Computed values

Within r2SCAN, RuAcPN (No. 129) is found to have an intensity reflection coefficient at 450 nm of 32 %, an intensity reflection coefficient at 550 nm of 28 %, an intensity reflection coefficient at 633 nm of 30 % and an intensity reflection coefficient at 650 nm of 29 %.
Within r2SCAN, Ni5RhZn6 (Cmmm) is found to have an intensity reflection coefficient at 450 nm of 49 %, an intensity reflection coefficient at 550 nm of 59 %, an intensity reflection coefficient at 633 nm of 61 % and an intensity reflection coefficient at 650 nm of 61 %.
Within r2SCAN, RuW2Ta3 (No. 123) is found to have an intensity reflection coefficient at 450 nm of 55 %, an intensity reflection coefficient at 550 nm of 58 %, an intensity reflection coefficient at 633 nm of 60 % and an intensity reflection coefficient at 650 nm of 59 %.
Within r2SCAN, Ru6Zr5Sb (No. 71) is found to have an intensity reflection coefficient at 450 nm of 51 %, an intensity reflection coefficient at 550 nm of 51 %, an intensity reflection coefficient at 633 nm of 50 % and an intensity reflection coefficient at 650 nm of 49 %.
Sc6BiSb2Te3 (C2/m) was studied in r2SCAN+rVV10, where its intensity reflection coefficient at 450 nm equals 36 %, its intensity reflection coefficient at 550 nm equals 36 %, its intensity reflection coefficient at 633 nm equals 34 % and its intensity reflection coefficient at 650 nm equals 34 %.
Within r2SCAN, Zn2IrSr2 (No. 12) is found to have an intensity reflection coefficient at 450 nm of 52 %, an intensity reflection coefficient at 550 nm of 54 %, an intensity reflection coefficient at 633 nm of 51 % and an intensity reflection coefficient at 650 nm of 50 %.
Within r2SCAN, Cu5AlP (P4/mmm) is found to have an intensity reflection coefficient at 450 nm of 49 %, an intensity reflection coefficient at 550 nm of 54 %, an intensity reflection coefficient at 633 nm of 57 % and an intensity reflection coefficient at 650 nm of 57 %.
Within r2SCAN, Pd8AgGa2 (C2/m) is found to have an intensity reflection coefficient at 450 nm of 55 %, an intensity reflection coefficient at 550 nm of 60 %, an intensity reflection coefficient at 633 nm of 63 % and an intensity reflection coefficient at 650 nm of 64 %.
Within r2SCAN, CaCd2In (Cmcm) is found to have an intensity reflection coefficient at 450 nm of 68 %, an intensity reflection coefficient at 550 nm of 68 %, an intensity reflection coefficient at 633 nm of 64 % and an intensity reflection coefficient at 650 nm of 64 %.
Within r2SCAN, Ta3Ti (No. 123) is found to have an intensity reflection coefficient at 450 nm of 41 %, an intensity reflection coefficient at 550 nm of 35 %, an intensity reflection coefficient at 633 nm of 58 % and an intensity reflection coefficient at 650 nm of 63 %.
Sc6GeAs2Se3 (No. 12) was studied in r2SCAN, where its intensity reflection coefficient at 450 nm equals 34 %, its intensity reflection coefficient at 550 nm equals 36 %, its intensity reflection coefficient at 633 nm equals 36 % and its intensity reflection coefficient at 650 nm equals 36 %.
Within r2SCAN, Ga4Ir3MgY2 (No. 115) is found to have an intensity reflection coefficient at 450 nm of 54 %, an intensity reflection coefficient at 550 nm of 53 %, an intensity reflection coefficient at 633 nm of 57 % and an intensity reflection coefficient at 650 nm of 59 %.
Within r2SCAN, Zr3Hf2MgN6 (No. 12) is found to have an intensity reflection coefficient at 450 nm of 24 %, an intensity reflection coefficient at 550 nm of 72 %, an intensity reflection coefficient at 633 nm of 80 % and an intensity reflection coefficient at 650 nm of 81 %.
CuLaGe3 (No. 10) was studied in r2SCAN, where its intensity reflection coefficient at 450 nm equals 55 %, its intensity reflection coefficient at 550 nm equals 55 %, its intensity reflection coefficient at 633 nm equals 57 % and its intensity reflection coefficient at 650 nm equals 58 %.
InRu4Ti5 (No. 123) was studied in r2SCAN, where its intensity reflection coefficient at 450 nm equals 61 %, its intensity reflection coefficient at 550 nm equals 59 %, its intensity reflection coefficient at 633 nm equals 57 % and its intensity reflection coefficient at 650 nm equals 57 %.
La2Ni12Si7 (P-6) was studied in r2SCAN, where its intensity reflection coefficient at 450 nm equals 46 %, its intensity reflection coefficient at 550 nm equals 53 %, its intensity reflection coefficient at 633 nm equals 51 % and its intensity reflection coefficient at 650 nm equals 52 %.
Ni9GeAs2 (No. 123) was studied in r2SCAN, where its intensity reflection coefficient at 450 nm equals 54 %, its intensity reflection coefficient at 550 nm equals 66 %, its intensity reflection coefficient at 633 nm equals 70 % and its intensity reflection coefficient at 650 nm equals 71 %.
Within r2SCAN, MnZr3Sc3As2 (No. 189) is found to have an intensity reflection coefficient at 450 nm of 45 %, an intensity reflection coefficient at 550 nm of 50 %, an intensity reflection coefficient at 633 nm of 51 % and an intensity reflection coefficient at 650 nm of 52 %.
Within r2SCAN, Al2TaTi3C2 (No. 156) is found to have an intensity reflection coefficient at 450 nm of 46 %, an intensity reflection coefficient at 550 nm of 41 %, an intensity reflection coefficient at 633 nm of 44 % and an intensity reflection coefficient at 650 nm of 45 %.
Within r2SCAN, Sc3RuB7 (Cmcm) is found to have an intensity reflection coefficient at 450 nm of 44 %, an intensity reflection coefficient at 550 nm of 43 %, an intensity reflection coefficient at 633 nm of 44 % and an intensity reflection coefficient at 650 nm of 44 %.
Sc3C2 (R-3m) was studied in r2SCAN+rVV10, where its intensity reflection coefficient at 450 nm equals 41 %, its intensity reflection coefficient at 550 nm equals 40 %, its intensity reflection coefficient at 633 nm equals 41 % and its intensity reflection coefficient at 650 nm equals 41 %.
Ga2Pd2LaBa (No. 164) was studied in r2SCAN, where its intensity reflection coefficient at 450 nm equals 33 %, its intensity reflection coefficient at 550 nm equals 57 %, its intensity reflection coefficient at 633 nm equals 67 % and its intensity reflection coefficient at 650 nm equals 67 %.
Within r2SCAN, FeNi2Rh5 (I4/mmm) is found to have an intensity reflection coefficient at 450 nm of 71 %, an intensity reflection coefficient at 550 nm of 74 %, an intensity reflection coefficient at 633 nm of 75 % and an intensity reflection coefficient at 650 nm of 75 %.
Al2Pt2La (No. 139) was studied in r2SCAN, where its intensity reflection coefficient at 450 nm equals 38 %, its intensity reflection coefficient at 550 nm equals 58 %, its intensity reflection coefficient at 633 nm equals 70 % and its intensity reflection coefficient at 650 nm equals 71 %.